Calculated properties

Crystal; Symmetry; Functional; Reflectance (450 nm) [%]; Reflectance (550 nm) [%]; Reflectance (633 nm) [%]; Reflectance (650 nm) [%]
BaCuZn2; R3m; r²SCAN; 36; 67; 68; 68